Simulation summary

Crystal & Theory & Shortest bond from adsorbate O to surface Si [Å] \\
\hline
oxygen adatom on the (111) face of NiSi with both nickel and silicon in the terminating layer & rev-vdW-DF2 & 1.70 \\